Simulation summary

PET-OMAD-S+D3(BJ) (machine-learned potential) predicts that tetragonal BaO6SrZr2 [P4/mmm] (+0.75% biaxial strain in the (001) plane) has an energy relative to the unstrained structure of 1.810 meV atom⁻¹ and a ⟨σ∥⟩ (tension positive) of 2.701 GPa.